According to scalar-relativistic r2SCAN, an isolated pair of neutral Ni and In atoms (lowest electronic state found, spin-unrestricted) has a net number of unpaired spins at a separation of 2.2 Å of 1. At the scalar-relativistic LDA level, an isolated pair of neutral K and Ti atoms (lowest electronic state found, spin-unrestricted) (remark: unlike r2SCAN's) shows a net number of unpaired spins at a separation of 0.25 Å of 1 and a net number of unpaired spins at a separation of 0.3 Å of 1. According to scalar-relativistic r2SCAN, a neutral Sn atom interacting with a neutral Cs atom in vacuum (lowest-energy spin-unrestricted solution found) has a net number of unpaired spins at a separation of 1.5 Å of 1, a net number of unpaired spins at a separation of 1.6 Å of 1, a net number of unpaired spins at a separation of 1.8 Å of 1, a net number of unpaired spins at a separation of 2 Å of 1, a net number of unpaired spins at a separation of 2.2 Å of 1 and a net number of unpaired spins at a separation of 2.4 Å of 1. According to scalar-relativistic MP2, a neutral Se atom interacting with a neutral Rh atom in vacuum (lowest-energy spin-unrestricted solution found) (remark: unlike r2SCAN's) has a net number of unpaired spins at a separation of 1.3 Å of 1 and a net number of unpaired spins at a separation of 1.4 Å of 1. According to scalar-relativistic r2SCAN, a neutral Si atom interacting with a neutral Zr atom in vacuum (lowest-energy spin-unrestricted solution found) has a net number of unpaired spins at a separation of 1.8 Å of 2 and a net number of unpaired spins at a separation of 2 Å of 2. At the scalar-relativistic CCSD(T) level, a neutral Y atom interacting with a neutral Bi atom in vacuum (lowest-energy spin-unrestricted solution found) (remark: unlike r2SCAN's) shows a net number of unpaired spins at a separation of 1.5 Å of 0.00 and a net number of unpaired spins at a separation of 1.6 Å of 0.00. At the scalar-relativistic r2SCAN level, a neutral Cl atom interacting with a neutral La atom in vacuum (lowest-energy spin-unrestricted solution found) (remark: spin-contaminated, so the true ground state's may differ) shows a net number of unpaired spins at a separation of 0.3 Å of 0.00, a net number of unpaired spins at a separation of 0.8 Å of 0.00 and a net number of unpaired spins at a separation of 1.3 Å of 0.00. According to scalar-relativistic PBE0, a neutral Pd atom interacting with a neutral Ba atom in vacuum (lowest-energy spin-unrestricted solution found) (remark: unlike r2SCAN's) has a net number of unpaired spins at a separation of 0.7 Å of 4. At the scalar-relativistic r2SCAN level, an isolated pair of neutral P and Re atoms (lowest electronic state found, spin-unrestricted) shows a net number of unpaired spins at a separation of 0.25 Å of 0.00, a net number of unpaired spins at a separation of 0.3 Å of 2, a net number of unpaired spins at a separation of 0.35 Å of 2, a net number of unpaired spins at a separation of 0.4 Å of 0.00, a net number of unpaired spins at a separation of 0.45 Å of 0.00 and a net number of unpaired spins at a separation of 0.5 Å of 0.00. At the scalar-relativistic r2SCAN level, a neutral Rh atom interacting with a neutral Xe atom in vacuum (lowest-energy spin-unrestricted solution found) shows a net number of unpaired spins at a separation of 0.8 Å of 1, a net number of unpaired spins at a separation of 0.9 Å of 1, a net number of unpaired spins at a separation of 1 Å of 1, a net number of unpaired spins at a separation of 1.1 Å of 1, a net number of unpaired spins at a separation of 1.2 Å of 1 and a net number of unpaired spins at a separation of 1.3 Å of 1. According to scalar-relativistic r2SCAN, a neutral Al atom interacting with a neutral Fe atom in vacuum (lowest-energy spin-unrestricted solution found) has a net number of unpaired spins at a separation of 0.15 Å of 1, a net number of unpaired spins at a separation of 0.2 Å of 1, a net number of unpaired spins at a separation of 0.25 Å of 1, a net number of unpaired spins at a separation of 0.3 Å of 1, a net number of unpaired spins at a separation of 0.35 Å of 1 and a net number of unpaired spins at a separation of 0.4 Å of 1. According to scalar-relativistic r2SCAN, a neutral Ga atom interacting with a neutral Hg atom in vacuum (lowest-energy spin-unrestricted solution found) has a net number of unpaired spins at a separation of 1.4 Å of 1, a net number of unpaired spins at a separation of 1.5 Å of 1, a net number of unpaired spins at a separation of 1.6 Å of 1, a net number of unpaired spins at a separation of 1.8 Å of 1, a net number of unpaired spins at a separation of 2 Å of 1 and a net number of unpaired spins at a separation of 2.2 Å of 1. According to scalar-relativistic r2SCAN, a neutral N atom interacting with a neutral Ag atom in vacuum (lowest-energy spin-unrestricted solution found) has a net number of unpaired spins at a separation of 0.45 Å of 2, a net number of unpaired spins at a separation of 0.5 Å of 2, a net number of unpaired spins at a separation of 0.6 Å of 2, a net number of unpaired spins at a separation of 0.7 Å of 2, a net number of unpaired spins at a separation of 0.8 Å of 2 and a net number of unpaired spins at a separation of 0.9 Å of 2. According to scalar-relativistic r2SCAN, an isolated pair of neutral He and Mg atoms (lowest electronic state found, spin-unrestricted) has a net number of unpaired spins at a separation of 0.05 Å of 2, a net number of unpaired spins at a separation of 0.07 Å of 2, a net number of unpaired spins at a separation of 0.1 Å of 2, a net number of unpaired spins at a separation of 0.125 Å of 2, a net number of unpaired spins at a separation of 0.15 Å of 2 and a net number of unpaired spins at a separation of 0.2 Å of 2. According to scalar-relativistic r2SCAN, a neutral Rb atom interacting with a neutral Nb atom in vacuum (lowest-energy spin-unrestricted solution found) has a net number of unpaired spins at a separation of 2.2 Å of 6, a net number of unpaired spins at a separation of 2.4 Å of 6, a net number of unpaired spins at a separation of 2.6 Å of 6 and a net number of unpaired spins at a separation of 2.8 Å of 6. At the scalar-relativistic Hartree-Fock level, an isolated pair of neutral Li and Y atoms (lowest electronic state found, spin-unrestricted) (remark: unlike r2SCAN's) shows a net number of unpaired spins at a separation of 0.45 Å of 4. According to scalar-relativistic r2SCAN, a neutral B atom interacting with a neutral Pt atom in vacuum (lowest-energy spin-unrestricted solution found) has a net number of unpaired spins at a separation of 0.2 Å of 3, a net number of unpaired spins at a separation of 0.25 Å of 3, a net number of unpaired spins at a separation of 0.3 Å of 1, a net number of unpaired spins at a separation of 0.35 Å of 1, a net number of unpaired spins at a separation of 0.4 Å of 1 and a net number of unpaired spins at a separation of 0.45 Å of 1. According to scalar-relativistic r2SCAN, an isolated pair of neutral As and Xe atoms (lowest electronic state found, spin-unrestricted) has a net number of unpaired spins at a separation of 0.8 Å of 1, a net number of unpaired spins at a separation of 0.9 Å of 1, a net number of unpaired spins at a separation of 1 Å of 1, a net number of unpaired spins at a separation of 1.1 Å of 1, a net number of unpaired spins at a separation of 1.2 Å of 1 and a net number of unpaired spins at a separation of 1.3 Å of 1. At the scalar-relativistic r2SCAN level, an isolated pair of neutral S and Br atoms (lowest electronic state found, spin-unrestricted) shows a net number of unpaired spins at a separation of 0.2 Å of 3, a net number of unpaired spins at a separation of 0.25 Å of 3, a net number of unpaired spins at a separation of 0.3 Å of 3, a net number of unpaired spins at a separation of 0.35 Å of 3, a net number of unpaired spins at a separation of 0.4 Å of 3 and a net number of unpaired spins at a separation of 0.45 Å of 3. According to scalar-relativistic ωB97M-V, a neutral Ti atom interacting with a neutral Cr atom in vacuum (lowest-energy spin-unrestricted solution found) (remark: unlike r2SCAN's) has a net number of unpaired spins at a separation of 0.2 Å of 0.00, a net number of unpaired spins at a separation of 0.7 Å of 0.00 and a net number of unpaired spins at a separation of 1.3 Å of 0.00. According to scalar-relativistic ωB97M-V, a neutral Ar atom interacting with a neutral V atom in vacuum (lowest-energy spin-unrestricted solution found) (remark: unlike r2SCAN's) has a net number of unpaired spins at a separation of 1.8 Å of 3, a net number of unpaired spins at a separation of 2 Å of 3, a net number of unpaired spins at a separation of 2.2 Å of 3, a net number of unpaired spins at a separation of 2.4 Å of 3, a net number of unpaired spins at a separation of 2.6 Å of 3 and a net number of unpaired spins at a separation of 2.8 Å of 3. At the scalar-relativistic PBE0 level, an isolated pair of neutral Zn and Lu atoms (lowest electronic state found, spin-unrestricted) (remark: unlike r2SCAN's) shows a net number of unpaired spins at a separation of 0.4 Å of 1. According to scalar-relativistic Hartree-Fock, neutral atomic palladium in the gas phase (lowest-energy state found with spin polarization allowed) has a net number of unpaired spins of 2. At the scalar-relativistic ωB97M-V level, an isolated pair of neutral Ti and Xe atoms (lowest electronic state found, spin-unrestricted) (remark: unlike r2SCAN's) shows a net number of unpaired spins at a separation of 2.4 Å of 2, a net number of unpaired spins at a separation of 2.6 Å of 2, a net number of unpaired spins at a separation of 2.8 Å of 2 and a net number of unpaired spins at a separation of 3 Å of 2.